Computed values

## YMg11Au [#12]
r2SCAN meta-GGA results
spectral width of the hyperbolic regime: 0.00 eV
average imaginary part of the interband relative permittivity (800–2500 nm): 57